We ran CCSD(T)//ωB97X-D3(BJ) on gaseous Mo(OH)4 (name: tetrahydroxomolybdenum) (remark: not checked against measurements) and found that its IP_vert is 7.89 eV and its ionization energy (adiabatic) is 7.08 eV.

We ran r²SCAN-D4//ωB97X-D3(BJ) on gaseous SiH3(iPr-amd) (name: (N,N'-diisopropylacetamidinato)silane) (remark: not checked against measurements) and found that its IP_vert is 7.67 eV and its adiabatic IP (cation undergoes rearrangement) is 6.90 eV.

When gaseous AuMe(C2H4) (name: (ethylene)(methyl)gold) is calculated with r²SCAN-D4//ωB97X-D3(BJ) (remark: not checked against measurements), the IP_vert is 8.75 eV, the ionization energy (adiabatic) is 8.54 eV, the EA (adiabatic) is 0.23 eV and the VDE of the anion is 1.37 eV.

When gaseous Hf(SH)4 (name: tetrakis(sulfanyl)hafnium) is calculated with PBE0-D3(BJ)//ωB97X-D3(BJ) (remark: not checked against measurements), the IP_vert is 9.49 eV, the ionization energy (adiabatic) is 9.00 eV, the vertical electron affinity is 0.70 eV, the EA (adiabatic) is 1.25 eV and the VDE of the anion is 1.66 eV.

When gaseous SiH(OH) (name: hydrido(hydroxo)silicon) is calculated with CCSD(T)//ωB97X-D3(BJ) (remark: not checked against measurements), the IP_vert is 9.13 eV, the ionization energy (adiabatic) is 8.77 eV, the vertical electron affinity is 0.17 eV, the EA (adiabatic) is 0.31 eV and the VDE of the anion is 0.38 eV.

We ran PBE0-D3(BJ)//ωB97X-D3(BJ) on gaseous V(SH)3 (name: tris(sulfanyl)vanadium) (remark: not checked against measurements) and found that its IP_vert is 8.66 eV, its ionization energy (adiabatic) is 8.26 eV, its vertical electron affinity is 1.95 eV, its EA (adiabatic) is 2.40 eV and its VDE of the anion is 2.79 eV.

When gaseous InEt2 (name: diethylindium) is calculated with ωB97M-V//ωB97X-D3(BJ) (remark: not checked against measurements), the IP_vert is 6.62 eV, the ionization energy (adiabatic) is 5.68 eV, the vertical electron affinity is 0.84 eV, the EA (adiabatic) is 1.27 eV and the VDE of the anion is 1.49 eV.

When gaseous FeI (name: iron monoiodide) is calculated with B2GP-PLYP-D3(BJ)//ωB97X-D3(BJ) (remark: not checked against measurements; a ground state's spin is unsure), the IP_vert is 7.72 eV, the ionization energy (adiabatic) is 7.66 eV and the EA (adiabatic) is 1.61 eV.

When gaseous NiMe (name: methylnickel) is calculated with PBE0-D3(BJ)//ωB97X-D3(BJ) (remark: not checked against measurements), the IP_vert is 7.97 eV, the ionization energy (adiabatic) is 7.94 eV and the vertical electron affinity is 0.43 eV.

We ran ωB97M-V//ωB97X-D3(BJ) on gaseous Rh(NH3) (name: amminerhodium) (remark: not checked against measurements) and found that its IP_vert is 5.99 eV and its ionization energy (adiabatic) is 6.00 eV.

We ran CCSD(T)//ωB97X-D3(BJ) on gaseous SeMe (name: methylselenium) (remark: not checked against measurements) and found that its IP_vert is 8.87 eV, its ionization energy (adiabatic) is 8.86 eV, its vertical electron affinity is 1.69 eV, its EA (adiabatic) is 1.72 eV and its VDE of the anion is 1.76 eV.

We ran B2GP-PLYP-D3(BJ)//ωB97X-D3(BJ) on gaseous ClO3 (name: chlorine trioxide) (remark: not checked against measurements) and found that its IP_vert is 11.92 eV, its ionization energy (adiabatic) is 10.94 eV, its vertical electron affinity is 3.33 eV and its VDE of the anion is 4.48 eV.

We ran B2GP-PLYP-D3(BJ)//ωB97X-D3(BJ) on gaseous Ba(OH) (name: hydroxobarium) (remark: not checked against measurements) and found that its IP_vert is 4.54 eV, its ionization energy (adiabatic) is 4.52 eV, its vertical electron affinity is 0.58 eV, its EA (adiabatic) is 0.62 eV and its VDE of the anion is 0.62 eV.

When gaseous TiCl (name: titanium monochloride) is calculated with PBE0-D3(BJ)//ωB97X-D3(BJ), the IP_vert is 7.12 eV.

We ran CCSD(T)//ωB97X-D3(BJ) on gaseous ReOCl (name: chlorooxorhenium) (remark: not checked against measurements) and found that its IP_vert is 8.97 eV, its ionization energy (adiabatic) is 8.97 eV, its vertical electron affinity is 1.82 eV, its EA (adiabatic) is 2.22 eV and its VDE of the anion is 2.37 eV.

When gaseous SeF4 (name: selenium tetrafluoride) is calculated with PBE0-D3(BJ)//ωB97X-D3(BJ) (remark: not checked against measurements), the IP_vert is 12.91 eV, the ionization energy (adiabatic) is 12.25 eV, the vertical electron affinity is 0.54 eV and the VDE of the anion is 4.42 eV.